Calculated properties

La4Si3 [I-43d], (211) surface / r2SCAN meta-GGA / surface energy σ: 1.0 J m⁻²
CaPd₂P₂ [#139], (114) surface plane / r2SCAN+rVV10 / surface energy σ: 1.2 J m⁻²
hexagonal WC [P-6m2], (10-11) surface / DFT (PBEsol) / surface energy σ: 4.2 J m⁻² [experimental value: WC (P-6m2): mean surface energy 2.8 J/m²]
YCoSi₂ [#63], (111) surface plane, without spin polarization / r2SCAN meta-GGA / surface energy σ: 1.6 J m⁻²